DFT results

compound, system, functional, remark, result
"In(acac)3 adsorbed on hydroxylated β-Ga2O3(010), with 5.8 terminal OH and 5.8 bridging OH per nm²", "intact molecule, surface coverage 0.49 nm^-2", r2SCAN+rVV10, "partly dissociated, with a bond stretched by over 18%", deformation energy of the substrate 1.52 eV; energy cost of distorting the adsorbate from its free geometry to its adsorbed geometry 1.89 eV; interaction energy of the deformed adsorbate and surface -5.22 eV; change in nonlocal dispersion energy on adsorption -1.19 eV
"HfBr4 on NH-terminated TiN(111), with 1 ML NH in the next-layer N sites", "intact molecule, surface coverage 1.08 nm^-2", r2SCAN+rVV10, an idealized termination, deformation energy of the substrate 1.26 eV; energy cost of distorting the adsorbate from its free geometry to its adsorbed geometry 4.02 eV; interaction energy of the deformed adsorbate and surface -7.01 eV; change in nonlocal dispersion energy on adsorption -0.79 eV; ΔZPVE upon adsorption 0.01 eV; harmonic wavenumber of the highest-frequency adsorbate mode 186 cm^-1